Computed values

Compound & Case & Method & Remark & Result \\
\hline
rhombohedral TiNb$_{3}$O$_{6}$ (11-20) covered by orthorhombic NiSi (001) & - & r2SCAN+rVV10 with HSE06 band edges & this method failed a lab check: a barrier's change between two metals on one substrate & n-type SBH 0.43 eV; p-type SBH 0.92 eV \\
orthorhombic LiC (112) covered by cubic Ti$_{2}$C (111) & - & r2SCAN+rVV10 with HSE06 band edges & this method failed a lab check: a barrier's change between two metals on one substrate & n-type SBH 0.51 eV; p-type SBH 4.14 eV \\
cubic SiGe (110) covered by MAX-phase Ti$_{2}$GaN (0001) & - & r2SCAN+rVV10 with HSE06 band edges & this method failed a lab check: a barrier's change between two metals on one substrate & n-type SBH 0.64 eV; p-type SBH 0.36 eV \\
Sn(100) on Nb2O5(111) (B-type pentoxide structure) & - & r2SCAN+rVV10 with HSE06 band edges & - & n-type SBH 0.62 eV \\
substitutional Zn on the Ga site at the Pt(001)/GaAs(001) interface & 1.56×10¹⁴ per cm² & HSE06 & an idealized interface; the same calculation in r2SCAN failed its lab check on Si and Ge & n-type Schottky barrier Φ$_{Bn}$ 1.21 eV; hole Schottky barrier height 0.14 eV \\
Al(111) on KBr(001) (rock salt structure) & - & r2SCAN+rVV10 with HSE06 band edges & - & n-type SBH 2.33 eV \\
NiAl(110) on PbF2(111) (fluorite structure) & - & r2SCAN+rVV10 with HSE06 band edges & - & n-type SBH 2.05 eV \\
orthorhombic Si$_{2}$N$_{2}$O (100) covered by tetragonal TiAl (101) & - & r2SCAN+rVV10 with HSE06 band edges & this method failed a lab check: a barrier's change between two metals on one substrate & n-type SBH 3.55 eV; p-type SBH 3.10 eV \\
Bi (0001)–Si$_{2}$N$_{2}$O (010) interface & - & r2SCAN+rVV10 with HSE06 band edges & - & n-type SBH 3.90 eV \\
Zr/BeTe (001) contact & - & r2SCAN with HSE06 band edges & this method failed a lab check: a barrier's change between two contacts on one III–V crystal; this method failed a lab check: a barrier's change between two nitrides or other such compounds on Si or Ge & n-type SBH 1.89 eV; p-type SBH 0.52 eV \\
Fd-3m LaRh2(110) on R-3m RbHoS2(10-11) & - & r2SCAN+rVV10 with HSE06 band edges & this method failed a lab check: a barrier's change between two metals on one substrate; 4f levels left out & n-type SBH 0.42 eV; p-type SBH 2.74 eV \\
Cu (111)–YTaO$_{4}$ (−111) interface & - & r2SCAN+rVV10 with HSE06 band edges & - & n-type SBH 1.89 eV \\
Y3Si5 on Si(001), with segregated Ga & - & r2SCAN with HSE06 band edges & this method failed its lab check & n-type SBH 0.30 eV; p-type SBH 0.82 eV \\
HfC/BAs (001) contact & - & r2SCAN with HSE06 band edges & this method failed a lab check: a barrier's change between two contacts on one III–V crystal; this method failed a lab check: a barrier's change between two nitrides or other such compounds on Si or Ge & n-type SBH 1.06 eV; p-type SBH 0.70 eV \\
ScCo/GaSb (110) contact & - & r2SCAN with HSE06 band edges & this method failed its lab check & n-type SBH 0.15 eV; p-type SBH 0.39 eV \\
Mo2C on AlN(0001) & - & r2SCAN with HSE06 band edges & this method failed its lab check & n-type SBH 1.45 eV; p-type SBH 4.16 eV \\